Simulation summary

We ran DFT (r2SCAN) on HgSi29N40 (Pm) and found that its largest atomic moment is 0.45 μB, its magnetisation is 0.00 T and its lead of parallel spins over the best other order is -6 meV per magnetic atom.
When Ba2Ni2Ga (R-3m) is calculated with r2SCAN+rVV10 (remark: the magnetic order is undecided), the largest atomic moment is 0.07 μB, the magnetisation is 0.08 T and the size of the spin polarisation at Fermi level is 1 %.
We ran r2SCAN+rVV10 on Sr6In2O (Fm-3m) (remark: the magnetic order is undecided) and found that its largest atomic moment is 0.07 μB, its magnetisation is 0.02 T and its size of the spin polarisation at Fermi level is 34 %.
We ran DFT (r2SCAN) on FeIr7 (P4/mmm) and found that its largest atomic moment is 3.26 μB, its magnetisation is 0.00 T, its size of the spin polarisation at Fermi level is 0.00 % and its lead of parallel spins over the best other order is -86 meV per magnetic atom.
When spiroffite (Mn2Te3O8) is calculated with r2SCAN+U, the largest atomic moment is 4.17 μB, the magnetisation is 0.00 T and the lead of parallel spins over the best other order is -11 meV per magnetic atom.
When CaCo3Si2 (Imma) is calculated with DFT (r2SCAN), the largest atomic moment is 0.94 μB, the magnetisation is 0.00 T, the size of the spin polarisation at Fermi level is 0.00 % and the lead of parallel spins over the best other order is -25 meV per magnetic atom.
We ran r2SCAN+U on FeTi5Nb18O36 (P3) (remark: the magnetic order is undecided) and found that its largest atomic moment is 3.86 μB, its magnetisation is 0.06 T, its size of the spin polarisation at Fermi level is 61 % and its lead of parallel spins over the best other order is 0.0 meV per magnetic atom.
We ran r2SCAN+U on Mg2V4O9 (Cc) and found that its largest atomic moment is 1.42 μB, its magnetisation is 0.47 T and its lead of parallel spins over the best other order is 17 meV per magnetic atom.